crystal	symmetry	system	theory	remark	result
monoclinic Cd3Zn2STe4	Cm	-3.6% biaxial strain in the (010) plane, other dimensions held	HSE06	-	lowest optical phonon frequency at Γ (imaginary shown as negative) 28.91 1/cm
cubic CoSn2 intermetallic	Fm-3m	+1% biaxial strain in the (001) plane	r2SCAN	without LO-TO splitting	ω_max(Γ) 179 1/cm
orthorhombic SnGe2SiO8	Cmmm	-	PBEsol	-	static dielectric constant 15.1
delafossite AgGaO2	R-3m	-	AFQMC	-	cohesive energy (E_coh) 4.252 eV/atom